According to harmonic transition-state theory on rev-vdW-DF2, the elementary step CH3CCC(CH3)O* + * → CH3CCCCH3* + O* on Mo(110) (remark: this method missed its lab check on barriers) has a log10 of the forward rate constant in s⁻¹ at 200 °C of 10.9, a log10 of the forward rate constant in s⁻¹ at 300 °C of 11.3, a log10 of the forward rate constant in s⁻¹ at 400 °C of 11.5, a base-10 logarithm of the per-site reverse rate constant in s⁻¹ at 300 °C and unit coverages of -1.8 and a log10 of the reactive sticking probability at 300 °C of 0.0.